Simulation summary

formula & space group & theory & polycrystalline Poisson's ratio ν (Hill average) & longitudinal wave velocity of the polycrystalline aggregate [km/s] & speed of sound (shear waves, polycrystal) [km/s] & Debye temperature Θ_D from the average sound velocity [K] \\
\hline
TaIrSi & F4̄3m, cubic & PBEsol & 0.328 & 5.170 & 2.617 & 339.2 \\
CsRbKBi & F4̄3m, cubic & PBEsol & 0.246 & 2.191 & 1.272 & 119.9 \\